Calculated properties

Q: What does r2SCAN+rVV10 give for RbBiZnTe3 in No. 11?
A: The principal component of the electric field gradient at the rubidium site is -0.99 ×10²¹ V/m², the asymmetry parameter η of the Rb EFG tensor is 0.43, the magnitude of the Rb quadrupole coupling constant is 3.19 MHz, the highest pure quadrupole resonance frequency of rubidium is 1.64 MHz, the principal component of the electric field gradient at the bismuth site is -6.30 ×10²¹ V/m² and the asymmetry parameter η of the Bi EFG tensor is 0.51.

Q: What does r2SCAN give for Ni2SiP in Pmmn?
A: The principal component of the electric field gradient at the nickel site is -2.96 ×10²¹ V/m², the asymmetry parameter η of the Ni EFG tensor is 0.13, the magnitude of the Ni quadrupole coupling constant is 11.6 MHz, the highest pure quadrupole resonance frequency of nickel is 5.81 MHz, the principal component of the electric field gradient at the silicon site is 2.13 ×10²¹ V/m² and the asymmetry parameter η of the Si EFG tensor is 0.15.

Task: estimate the r2SCAN+rVV10 result for BiTeSe in No. 12.
Answer: principal component of the electric field gradient at the bismuth site -23.3 ×10²¹ V/m², asymmetry parameter η of the Bi EFG tensor 0.08, magnitude of the Bi quadrupole coupling constant 238 MHz, highest pure quadrupole resonance frequency of bismuth 39.6 MHz, principal component of the electric field gradient at the tellurium site 58.3 ×10²¹ V/m² and asymmetry parameter η of the Te EFG tensor 0.01

Q: What does r2SCAN+rVV10 give for SnCl4·2H2O in No. 60?
A: The principal component of the electric field gradient at the tin site is -13.7 ×10²¹ V/m², the asymmetry parameter η of the Sn EFG tensor is 0.14, the principal component of the electric field gradient at the oxygen site is -15.2 ×10²¹ V/m², the asymmetry parameter η of the O EFG tensor is 0.48, the magnitude of the O quadrupole coupling constant is 9.43 MHz and the highest pure quadrupole resonance frequency of oxygen is 2.72 MHz.

Task: estimate the r2SCAN+rVV10 result for AlIrCl6 in No. 5.
Answer: principal component of the electric field gradient at the aluminum site 0.34 ×10²¹ V/m², asymmetry parameter η of the Al EFG tensor 0.00, magnitude of the Al quadrupole coupling constant 1.19 MHz and highest pure quadrupole resonance frequency of aluminum 0.358 MHz

Task: estimate the r2SCAN+U result for Y2NiFeO6 in P21/c.
Answer: principal component of the electric field gradient at the iron site 2.27 ×10²¹ V/m² and asymmetry parameter η of the Fe EFG tensor 0.45

Task: estimate the r2SCAN result for SrAu2ZnIn in No. 119.
Answer: principal component of the electric field gradient at the strontium site 4.79 ×10²¹ V/m², asymmetry parameter η of the Sr EFG tensor 0.00, magnitude of the Sr quadrupole coupling constant 35.3 MHz, highest pure quadrupole resonance frequency of strontium 5.89 MHz, principal component of the electric field gradient at the zinc site -0.20 ×10²¹ V/m² and asymmetry parameter η of the Zn EFG tensor 0.00

Task: estimate the r2SCAN result for ScZr4P5 in No. 139.
Answer: principal component of the electric field gradient at the scandium site 0.58 ×10²¹ V/m², asymmetry parameter η of the Sc EFG tensor 0.00, magnitude of the Sc quadrupole coupling constant 3.11 MHz and highest pure quadrupole resonance frequency of scandium 0.666 MHz

Q: What does r2SCAN give for NaAg2AlF6 in No. 148?
A: The principal component of the electric field gradient at the aluminum site is 0.063 ×10²¹ V/m², the asymmetry parameter η of the Al EFG tensor is 0.00, the magnitude of the Al quadrupole coupling constant is 0.222 MHz, the highest pure quadrupole resonance frequency of aluminum is 0.067 MHz, the principal component of the electric field gradient at the fluorine site is 4.91 ×10²¹ V/m² and the asymmetry parameter η of the F EFG tensor is 0.31.

Task: estimate the r2SCAN result for Co2MnAl in No. 123.
Answer: principal component of the electric field gradient at the cobalt site -1.98 ×10²¹ V/m², asymmetry parameter η of the Co EFG tensor 0.26, magnitude of the Co quadrupole coupling constant 20.1 MHz, highest pure quadrupole resonance frequency of cobalt 4.28 MHz, principal component of the electric field gradient at the manganese site -0.56 ×10²¹ V/m² and asymmetry parameter η of the Mn EFG tensor 0.00

Q: What does r2SCAN give for Cu2HgO4 in No. 141?
A: The principal component of the electric field gradient at the copper site is -15.5 ×10²¹ V/m², the asymmetry parameter η of the Cu EFG tensor is 0.23, the magnitude of the Cu quadrupole coupling constant is 82.3 MHz, the highest pure quadrupole resonance frequency of copper is 41.5 MHz, the principal component of the electric field gradient at the oxygen site is -7.75 ×10²¹ V/m² and the asymmetry parameter η of the O EFG tensor is 0.11.

Q: What does r2SCAN give for Li10Zn4O9 in No. 137?
A: The principal component of the electric field gradient at the zinc site is 1.60 ×10²¹ V/m², the asymmetry parameter η of the Zn EFG tensor is 0.04, the magnitude of the Zn quadrupole coupling constant is 4.71 MHz and the highest pure quadrupole resonance frequency of zinc is 1.41 MHz.

Task: estimate the r2SCAN result for MoP2O6(P2O7) in No. 19.
Answer: principal component of the electric field gradient at the molybdenum site -3.18 ×10²¹ V/m², asymmetry parameter η of the Mo EFG tensor 0.59, magnitude of the Mo quadrupole coupling constant 1.69 MHz and highest pure quadrupole resonance frequency of molybdenum 0.479 MHz

Q: What does r2SCAN give for V2CSb in No. 166?
A: The principal component of the electric field gradient at the antimony site is -25.2 ×10²¹ V/m², the asymmetry parameter η of the Sb EFG tensor is 0.00, the magnitude of the Sb quadrupole coupling constant is 330 MHz and the highest pure quadrupole resonance frequency of antimony is 99.1 MHz.

Q: What does r2SCAN+rVV10 give for TlCl in Cmcm?
A: The principal component of the electric field gradient at the thallium site is 4.79 ×10²¹ V/m², the asymmetry parameter η of the Tl EFG tensor is 0.66, the principal component of the electric field gradient at the chlorine site is -0.87 ×10²¹ V/m², the asymmetry parameter η of the Cl EFG tensor is 0.39, the magnitude of the Cl quadrupole coupling constant is 1.72 MHz and the highest pure quadrupole resonance frequency of chlorine is 0.884 MHz.

Task: estimate the r2SCAN result for LaRu2GeN in No. 63.
Answer: principal component of the electric field gradient at the nitrogen site -1.81 ×10²¹ V/m², asymmetry parameter η of the N EFG tensor 0.55, magnitude of the N quadrupole coupling constant 0.893 MHz and highest pure quadrupole resonance frequency of nitrogen 0.793 MHz